Simulation summary

Within r2SCAN+rVV10, InSiTe$_3$ (space group P$\bar{3}$1m, No. 162) is found to have a distance to the next valence band of 0.10 eV.

Within r2SCAN, the 197Au Mössbauer spectrum of AuCHf$_3$ (space group Pm$\bar{3}$m, No. 221) is found to have a quadrupole splitting (Au) of 0.00 mm/s.

Ga$_2$O$_5$P (space group P$\bar{1}$, No. 2) was studied in r2SCAN, where its elastic constant (C44) equals 58.3 GPa, its elastic constant (C55) equals 87.6 GPa, its elastic constant (C66) equals 65.0 GPa, its elastic constant (C14) equals 5.1 GPa, its elastic constant (C15) equals -9.9 GPa and its elastic constant (C16) equals 21.8 GPa.

Within r2SCAN, CsPmCr2O8 (space group P-3m1) is found to have an electron density of states mass of 3.0 m_e, an effective density of conduction states at 300 K of 1.3e+20 per cm³, a distance to the next conduction band of 0.00 eV, a hole mass of 4.5 m_e, a hole density of states mass of 6.6 m_e and an effective density of valence states at 300 K of 4.2e+20 per cm³.